DFT results

Calculations on substitutional nickel on the zirconium site in m-ZrO₂ (charge +1, spin 1/2, about C1 symmetry, nucleus: O with 1 Ni at 1.87 Å and 3 Zr at 2.19 to 2.32 Å, 3.8 Å from the atom with the most spin) with HSE06 (remark: a lower, rearranged state exists) yield an isotropic ¹⁷O hyperfine coupling a of 5.77 MHz, an axial ¹⁷O hyperfine coupling b (A∥ = a + 2b) of 2.12 MHz, a quadrupole coupling eQVzz/h of ¹⁷O of -7.53 MHz, a field-gradient asymmetry η of 0.13, a net spin on the atom (in its Voronoi cell) of -0.013 electrons and a net s spin on the atom (in its PAW sphere) of -0.001 electrons.